Crystal  Space group  Case  Functional  Remark  Result
LiCu3  Pm-3m  -  PET-OMat-S (machine-learned potential)  -  volume 11.9 Å³ per atom
GeMg2O6Sn  C2/m  -  WC  doubtful: it includes the strain energy of another functional's geometry  formation energy -2.04 eV per atom
CdTe6Zn5  R3m  -  GGA-PBEsol  without LO-TO splitting  highest zone-center phonon frequency 199 cm⁻¹
Ca6S5Se  C2/m  -1% uniaxial strain along [100]  GW (G0W0 from PBEsol)  -  calculated smallest direct gap 4.528 eV
GaInSSe  Cm  under biaxial strain of -2.25% in the (001) plane, other dimensions fixed  MN15  -  calculated smallest direct gap 3.951 eV
In4SnO8  C2/m  -1.6% uniaxial strain along [001]  MACE-MPA-0 (machine-learned potential)  -  energy relative to the unstrained cell 1.399 meV/atom; uniaxial stress, positive in tension -1.838 GPa
Al5CoCu  Cm  -  GGA-PBEsol  -  bulk modulus 105 GPa
AsCdGaS  R3m  -1% (0001) biaxial strain  r²SCAN  -  lattice constant a 4.010 Å; lattice constant c 20.34 Å; density 5.084 g/cm³; mean distance to the nearest neighbour 2.411 Å; shortest distance from As to its first shell of neighbours 2.444 Å; longest distance from As to its first shell of neighbours 2.605 Å
YPdP  P63/mmc  -  OFR2  -  density of states within about 0.2 eV of the Fermi level 0.353 states/eV per atom
hexagonal Gd2O3  P-3m1  -  HSE  -  highest zone-centre vibration of the computed cell 588.5 cm⁻¹; largest spin moment on one atom 6.921 μB
C3PbSi3Sn  Pm  -  r²SCAN  without LO-TO splitting  highest zone-center phonon frequency 872 cm⁻¹
WTlOBr4  C2/m  -  HSE  doubtful: it includes the strain energy of another functional's geometry  formation energy -0.96 eV per atom
MgCd3SeTe2S  Pm  -  HISS  -  calculated band gap 1.58 eV
LuScO2BrCl  Pmm2  -  rVV10  without LO-TO splitting  highest zone-center phonon frequency 568 cm⁻¹
Ba2In  I4/mcm  -  GGA-PBEsol  -  elastic constant C33 33.42 GPa; elastic constant C44 7.88 GPa; Drude plasma energy (mean over directions) 2.406 eV; Drude plasma energy (in the basal plane) 1.971 eV; Drude plasma energy (along c) 3.097 eV; resistivity times mean free path, ρλ (mean over directions) 32.33 10⁻¹⁶ Ω m²
Cd3MgSeTe3  P3m1  -  HSEsol  without LO-TO splitting  highest zone-center phonon frequency 270 cm⁻¹